DFT results

When the neutral O_i defect in cubic YSc7 in Fm-3m (32-atom host supercell, Y-rich regime) is calculated with LDA (remark: doubtful: it includes the strain energy of another functional's geometry), the E_f is -6.7 eV.
When the Pb_Zr defect in hexagonal Zr2GaN in P6_3/mmc (1 out of 16) is calculated with GGA-PBEsol, the energy of substitution is 3.8 eV.
We ran GGA-PBEsol on hexagonal MgCuP in P-62m and found that its C33 is 197.9 GPa, its C44 is 41.03 GPa, its Poisson's ratio ν_H in the Hill approximation is 0.282, its v_L (polycrystal) is 6.195 km s⁻¹, its polycrystalline transverse sound velocity is 3.416 km s⁻¹ and its θ_D^el is 466.2 K.
When the neutral Mg_Hf defect in monoclinic Mg3Hf2TiN6 in C2/m (pure-element reservoirs, 36-atom supercell) is calculated with r2SCAN+rVV10+SOC (remark: doubtful: it includes the strain energy of another functional's geometry), the E_f is 5.2 eV.